crystal & space group & system & observed & functional & remark & result \\
\hline
TaNb$_3$N$_4$ & Pmm2, orthorhombic & - & - & DFT (PBEsol) & - & unit cell dimension a 2.955 Å; lattice parameter b 5.518 Å; c-axis lattice parameter 5.118 Å \\
FeCoP$_2$S$_6$ & C2, monoclinic & freestanding sheet, number of layers: 2 & - & rev-vdW-DF2 & - & cleaving energy 0.33 J m⁻² \\
PtAsBr & P3m1, trigonal & freestanding sheet, number of layers: 3 & - & DFT (PBEsol) & - & calculated E$_g$ (direct) 1.020 eV \\
Li$_3$PSeS$_3$ & Cm, monoclinic & - & - & PBE+D3(BJ) & - & average volume per atom 19.3 A^3/atom \\
ZnCr$_2$O$_4$ (zinc chromite) & I4$_1$/amd, tetragonal & H substituting for O (HO), sublattice concentration 1/16 & - & DFT (PBEsol) & doubtful: it includes the strain energy of another functional's geometry & substitution energy 4.63 eV \\
C49 zirconium disilicide & - & (001) face, film 3.7 angstroms in thickness & ZrSi2 (Cmcm): work function = 3.95 eV & r2SCAN meta-GGA & - & work function 4.23 eV \\
AlCu$_2$InO$_4$ & P-3m1, trigonal & (11-20) face, film 7.8 angstroms in thickness & - & HSE06 hybrid DFT & - & ionization potential (IP) 5.24 eV \\
CsGaS$_2$-mC16 & C2/c, monoclinic & (100) face, film 10.7 angstroms in thickness & - & HSE06 hybrid DFT & - & EA 2.21 eV \\